First-principles data

Q: What does r²SCAN+rVV10 give for a free-standing (110) slab of monoclinic (P21/c) ZrO$_{2}$ with 8 cation layers (4 H$_{2}$O adsorbed on each surface per 39 Å² cell) (remark: not checked against measurements)?
A: The tensile surface stress along the 5.29 Å in-plane lattice vector (compression negative) is 0.44 N/m, the surface stress f$_{⊥}$ (perpendicular to the 5.29 Å cell edge, positive for tension) is 0.35 N/m and the absolute value of the shear surface stress τ$_{xy}$ with x parallel to the 5.29 Å lattice vector is 0.53 N/m.